r2SCAN+SOC gives CsCuF$_6$ (#166) a valence-band spin splitting of 0.00 meV, a valence-band linear Rashba/Dresselhaus spin-splitting coefficient of 0.00 eV Å, a conduction band spin-splitting energy of 0.00 meV and a conduction band spin splitting parameter α$_c$ of 0.00 eV Å.
r2SCAN+U predicts that RbPb2NpBr8 (P2/m) has an electron occupation of the 4p subshell per rubidium atom of 6.0, a band center ε_4p − E$_{VBM}$ of occupied Rb states of -10.01 eV, an electron occupation of the 6s subshell per lead atom of 2.0, a band center ε_6s − E$_{VBM}$ of occupied Pb states of -7.27 eV, an electron occupation of the 6p subshell per lead atom of 1.3 and an electron occupation of the 6d subshell per neptunium atom of 1.7.
r2SCAN gives Sc$_5$CuIn$_3$ (#193) an ε$_2$^inter(0.5 eV) of 79, an ε$_2$^inter(0.75 eV) of 45, an ε$_2$^inter(1 eV) of 37, an ε$_2$^inter(1.25 eV) of 25, an ε$_2$^inter(1.5 eV) of 19 and an ε$_2$^inter(2 eV) of 11.
r2SCAN predicts that ordered BaPd$_3$Sn$_{0.5}$Si$_{0.5}$ (#12) has an EFG tensor eigenvalue V$_{zz}$ for Ba of 4.03 ×10²¹ V/m², a Ba-site field-gradient asymmetry parameter of 0.68, an unsigned quadrupole coupling constant (QCC) of Ba of 23.0 MHz, a highest ν$_{NQR}$(Ba) of 12.3 MHz, an EFG tensor eigenvalue V$_{zz}$ for Sn of -18.2 ×10²¹ V/m² and a Sn-site field-gradient asymmetry parameter of 0.15.